First-principles data

A B atom (bonded to 3 O of the surface) of the adsorbed product of the step O-H* + (O)2BCl* → (O)3B* + HCl (earlier: BCl3 binds at O-H and loses Cl as HCl, then the grafted group loses Cl as HCl to another O-H) on amorphous SiO2 with 4.1 OH per nm² (coverage 0.69 per nm²) was studied in PBEsol ΔSCF on r2SCAN+rVV10 geometries (remark: its lab check passed, but had no case like this; one small patch, and a learned potential made the glass; the surface is metastable, as it has a lower form; the product may have lower forms), where its EB(B 1s) (adsorbate-free surface E_vac = 0, calibrated to one experimental line) equals 198.99 eV.

A B atom (in BCl2; bonded to 2 Cl, and to O of the surface) of reacted BCl3 (split into BCl2 (on O and Zn) and Cl (on Ga)) on clean a-InGaZnO4 slab (areal coverage of 0.86 per square nanometer) was studied in r2SCAN ΔSCF on r2SCAN+rVV10 geometries (remark: its lab check passed, but had no case like this; one small patch, and a learned potential made the glass; other products may be lower), where its EB(B 1s) (adsorbate-free surface E_vac = 0, calibrated to one experimental line) equals 198.93 eV.